{"formula": "Pb2ZrTiO6(110) [perovskite (100)]/SiSe2(010) stack", "xc": "r2SCAN+rVV10", "work per unit area to separate the interface into two free surfaces [J m⁻²]": 0.39, "closest atomic contact across the interface [Å]": 2.95, "interface dipole Δ [eV]": 0.87}
{"formula": "In(101) on top of rutile-structured SiO2(100)", "expt.": "In on SiO2: work of adhesion = 0.208 J/m² (429 K, liquid metal, in ultrahigh vacuum, sessile drop)", "xc": "r2SCAN+rVV10", "remark": "this method failed a lab check: a work of adhesion's change between two substrates", "reversible work per unit area to separate the interface into two free surfaces [J m⁻²]": 0.26, "W_adh (upper limit 2 × metal surface energy) [J m⁻²]": 0.26, "contact angle [°]": 119}